Calculations on the gas-phase reaction Hf(OiPr)4 + H2S → Hf(OiPr)3(SH) + iPrOH with transition-state theory on r2SCAN-D4//PBE0-D3(BJ) (remark: not checked against measurements; the saddle lies below the separated products; the barrier from the reactants' complex may be much higher) yield a log10 of the rate per molecule in s⁻¹ under 100 Pa of the co-reactant (200 °C) of 1.1, a log10 of the rate per molecule in s⁻¹ under 100 Pa of the co-reactant (300 °C) of 1.1 and a log10 of the rate per molecule in s⁻¹ under 100 Pa of the co-reactant (400 °C) of 1.1. Calculations on the gas-phase reaction Mo(OMe)6 + NH3 → Mo(NH2)(OMe)5 + MeOH with transition-state theory on ωB97M-V//PBE0-D3(BJ) (remark: not checked against measurements; the barrier from the reactants' complex may be much higher) yield a log10 of the rate per molecule in s⁻¹ under 100 Pa of the co-reactant (200 °C) of -8.2, a log10 of the rate per molecule in s⁻¹ under 100 Pa of the co-reactant (300 °C) of -6.5 and a log10 of the rate per molecule in s⁻¹ under 100 Pa of the co-reactant (400 °C) of -5.3. Calculations on the gas-phase reaction SiH3(NsBu2) + NH3 → SiH2(NH2)(NsBu2) + H2 with transition-state theory on ωB97M(2)//PBE0-D3(BJ) (remark: not checked against measurements; the barrier from the reactants' complex may be much higher) yield a log10 of the rate per molecule in s⁻¹ under 100 Pa of the co-reactant (200 °C) of -16.1, a log10 of the rate per molecule in s⁻¹ under 100 Pa of the co-reactant (300 °C) of -13.0 and a log10 of the rate per molecule in s⁻¹ under 100 Pa of the co-reactant (400 °C) of -10.8. Calculations on the gas-phase reaction Ir(MeCp)(C2H4)2 + NH3 → Ir(NH2)(C2H4)2 + MeCpH with transition-state theory on CCSD(T)//PBE0-D3(BJ) (remark: not checked against measurements; the saddle lies below the separated products; the barrier from the reactants' complex may be much higher) yield a log10 of the rate per molecule in s⁻¹ under 100 Pa of the co-reactant (200 °C) of -16.2, a log10 of the rate per molecule in s⁻¹ under 100 Pa of the co-reactant (300 °C) of -13.1 and a log10 of the rate per molecule in s⁻¹ under 100 Pa of the co-reactant (400 °C) of -10.9.